Simulation summary

When BaMgTe2 (Pnma) is calculated with r²SCAN+rVV10, the shear modulus μ is 16 GPa and the elastic modulus is 41 GPa.
When PbBi2Ta2O9 (Cmc21) is calculated with HSE06, the calculated Eg is 3.56 eV.
We ran r²SCAN on a (0001) slab of Cs4Rb8Cu12SbO4(AsO4)7 (#160) (remark: may be polar) and found that its γ_surf is 0.65 J m-2.
We ran r²SCAN+U on LiNiVO4 (lithium nickel vanadate) (#74) (elements: metals) and found that its E_form of the lowest-energy stoichiometric antisite pair is 0.14 eV.
As measured, YVO4 (I41/amd) has a density of 4.23 g/cm³ (single crystal, 300 K). We ran r²SCAN+rVV10 on YVO4 (yttrium orthovanadate) (#141) and found that its D_calc is 4.28 g/cm³, its E_hull (compound itself excluded from the hull) is -192 meV/atom and its E_coh is 6.78 eV atom⁻¹.
We ran r²SCAN on PaVSiO7 (#198) and found that its D_calc is 3.81 g/cm³, its E_hull (compound itself excluded from the hull) is 16 meV/atom and its E_coh is 6.67 eV atom⁻¹.
We ran r²SCAN on BaMn15S16 (#8) and found that its magnetization M is 0.16 μ_B/atom.
When a (0001) slab of Ge4Te5 (#164) is calculated with r²SCAN+rVV10, the γ_surf is 0.18 J m-2.
We ran r²SCAN on DyHCl (#129) and found that its heat of formation is -1.42 eV atom⁻¹.
When FeNiSb (C1_b half-Heusler, F-43m) is measured, the saturation moment per atom is 0.787 μB. When FeNiSb (#189) is calculated with PBEsol, the magnetization M is 0.83 μ_B/atom.
We ran r²SCAN+rVV10 on SnGe2S5 (#109) and found that its D_calc is 3.58 g/cm³, its E_hull (compound itself excluded from the hull) is 25 meV/atom and its E_coh is 3.78 eV atom⁻¹.
When MnHfO4(AsO4) (P21/m) is calculated with HSE06, the calculated Eg is 2.94 eV.